Simulation summary

*BHBr → *BH + *Br over W(110) was studied in rev-vdW-DF2, where its breaking B-Br bond distance at the TS equals 2.24 Å, its transition-state imaginary-mode wavenumber with immobile slab atoms, sign dropped equals 112 cm^-1, its total net Bader charge of the adsorbed species in the TS geometry equals -0.88 e and its ΔZPE‡ (forward) equals -0.03 eV.